## Zr3Pd5AuAl3 (Imm2)
HSE03 results
calculated band-gap energy: 0.00 eV

## hexagonal Zr$_{3}$Pt$_{2}$RhZn$_{3}$ (P$\bar{6}$2m, #189)
HSE06 results
calculated band-gap energy: 0.00 eV

## monoclinic BaSrSn$_{2}$Te$_{4}$ (P2/m, #10)
OFR2 results
calculated band-gap energy: 1.31 eV

## SnGeSiO6 (P312)
GW (G0W0 from PBEsol) results
calculated band-gap energy: 4.52 eV